Computed values

a 2-atom Re cluster on hydroxylated monoclinic HfO2(-111), with 2.3 terminal OH and 2.3 bridging OH per nm², lowest form found, including any reaction with the surface / HSE06+D3(BJ)//r²SCAN+rVV10 (remark: the same calculation in r2SCAN+rVV10 missed its lab check; may include a change of the surface itself; it reacts with the surface, and a lower structure may well be missing) / binding energy per atom relative to isolated adatoms (positive = bound) 1.86 eV